First-principles data

CoSiTl (P2$_{1}$/m, No. 11)
functional: DFT (PBEsol)
formation energy: -0.1 eV per atom

Ag$_{2}$Se$_{2}$SnTe (Cmc2$_{1}$, No. 36)
functional: SOGGA
formation energy: -0.1 eV per atom

KLiPdO2 (C2/m)
functional: HSE06 hybrid DFT
formation energy: -1.2 eV per atom

AgCuHgI$_{4}$ (I$\bar{4}$, No. 82)
functional: rVV10
formation energy: -0.5 eV per atom

BaTiS3 (P4mm)
functional: RPA@r2SCAN
formation energy: -1.9 eV per atom

Sc2TeSe (R3m)
functional: PET-OMat-S (machine-learned potential)
formation energy: -1.4 eV per atom

S$_{2}$Se$_{4}$W$_{3}$ (P3m1, No. 156)
functional: DFT-LDA
remark: doubtful: it includes the strain energy of another functional's geometry
formation energy: -0.5 eV per atom

HfCuP (P-6m2)
functional: RPA@r2SCAN
remark: doubtful: it includes the strain energy of another functional's geometry
formation energy: -0.7 eV per atom

RbY2TlS4 (P-6m2)
functional: PBEsol+SOC
formation energy: -1.7 eV per atom

GaZn5 (P-6m2)
functional: r2SCAN+SOC
formation energy: 0.1 eV per atom

Sr6PtAg (Amm2)
functional: r2SCAN meta-GGA
formation energy: -0.3 eV per atom

Cu3VS4 (P-43m)
functional: r2SCAN meta-GGA
formation energy: -0.6 eV per atom

Au$_{2}$BaGaGe (I$\bar{4}$m2, No. 119)
functional: HSE06 hybrid DFT
remark: doubtful: it includes the strain energy of another functional's geometry
formation energy: -0.5 eV per atom

ZnIr2Se4 (Fd-3m)
functional: PET-OMAD-S (machine-learned potential)
formation energy: -0.4 eV per atom

In$_{4}$SrY (I$\bar{4}$m2, No. 119)
functional: OFR2
formation energy: -0.4 eV per atom

BaBr$_{6}$CsKMn (P3m1, No. 156)
functional: r2SCAN meta-GGA
formation energy: -2.0 eV per atom

BaCdMgTe$_{3}$ (Cmcm, No. 63)
functional: r2SCAN+D3(BJ)-ATM
remark: doubtful: it includes the strain energy of another functional's geometry
formation energy: -1.2 eV per atom

Ca2VO3 (Immm)
functional: BLYP
remark: doubtful: it includes the strain energy of another functional's geometry
formation energy: -2.7 eV per atom

B$_{4}$Ti$_{3}$ (Immm, No. 71)
functional: PET-OMAD-S (machine-learned potential)
formation energy: -1.0 eV per atom

CoGeNb (P4/nmm, No. 129)
functional: r2SCAN meta-GGA
formation energy: -0.4 eV per atom

Hg$_{2}$Se$_{5}$Zn$_{3}$ (R3m, No. 160)
functional: PET-MAD-S 1.6 (machine-learned potential)
formation energy: -0.6 eV per atom

La5LiS8 (I-4)
functional: MACE-MPA-0 (machine-learned potential)
formation energy: -2.1 eV per atom

Au$_{5}$Sr (F$\bar{4}$3m, No. 216)
functional: r2SCAN+SOC
formation energy: -0.4 eV per atom

Al$_{2}$InP$_{3}$ (P6$_{3}$22, No. 182)
functional: DFT-LDA
formation energy: -0.2 eV per atom

Ti4MoWC4 (Pm)
functional: TM
formation energy: -0.7 eV per atom

SrAg2GaSn (Imm2)
functional: BEEF-vdW
formation energy: -0.3 eV per atom

BeCd$_{3}$SeTe$_{3}$ (P3m1, No. 156)
functional: DFT (PBEsol)
formation energy: -0.4 eV per atom

N$_{3}$Sc$_{2}$Ti (I4/mmm, No. 139)
functional: RPA@r2SCAN
formation energy: -2.0 eV per atom

BaGe$_{2}$LaRh$_{2}$ (P4mm, No. 99)
functional: DFT (PBEsol)
formation energy: -0.8 eV per atom

BaGaPdSi$_{2}$ (I4mm, No. 107)
functional: rev-vdW-DF2
formation energy: -0.5 eV per atom

IrZr$_{2}$ (I4/mmm, No. 139)
functional: HSE06 hybrid DFT
formation energy: -0.7 eV per atom

MgCdSTe (R3m)
functional: DFT-LDA
formation energy: -0.8 eV per atom